Simulation summary

With PBEsol on r²SCAN+rVV10 geometries, we obtain for a nonpolar o-phase (Pbcn) HfO$_{2}$ (111) film with 5 layers of metal ions and vacuum on both sides (indices based on a 4.9 × 5.7 × 5.2 Å unit cell, bare surfaces) (remark: not checked against measurements; it may have no barrier to the lower form; only metastable) a surface energy σ (mean of both faces) of 1.4 J/m², a ΔE vs. bulk monoclinic (P21/c) of 544.9 meV per cation and an absolute vacuum-level difference between the two surfaces of 0.00 eV.